Formula, Space group, System, Theory, Result
Co₃Pt₄Ni intermetallic, I4/mmm, "(100) face, 9.4 Å film", AM05, net magnetic moment μ 1.03 μB per atom
Mg2Zn5O7, Immm, "Cu substituting for Zn (site 2 of 3), 10% Cu", DFT (PBEsol), net μ_spin per cell 1 μB; maximum local spin moment 0.577 μB